First-principles data

NbVB4 in Immm, orthorhombic / AM05 (remark: doubtful: it includes the strain energy of another functional's geometry) / enthalpy of mixing ΔH_mix from the P6/mmm end members NbB2 and VB2: 34.08 meV per atom